DFT results

[r2SCAN] ordered Mn2Ga0.5Al0.5(100) surface (Cmmm, #65), 7.8 Å thick film (remark: doubtful): E_vac − EF = 4.40 eV
[r²SCAN+rVV10] LaRhNiSnSb(100) surface (P4/nmm, #129), 8.8 Å thick film: E_vac − EF = 4.05 eV
[HSE06] Rh5Pt2(101) surface (I4/mmm, #139), 8.0 Å thick film: E_vac − EF = 4.73 eV
[PBEsol] Ru2CuAl6(100) surface (C2/m, #12), 4.2 Å thick film: E_vac − EF = 3.68 eV
[optB86b-vdW] alpha′-Ag3In(111) surface (Pm-3m, #221), 9.6 Å thick film: E_vac − EF = 4.59 eV
[PBEsol] HfRuNiSi2(100) surface (I-4m2, #119), 3.8 Å thick film: E_vac − EF = 4.47 eV
[r2SCAN] ZrNbSi (Pnma), (010) surface, 7.2 Å film: E_vac − EF = 3.52 eV
[PBEsol] SrPdZnGe2(100) surface (I-4m2, #119), 4.3 Å thick film: E_vac − EF = 3.38 eV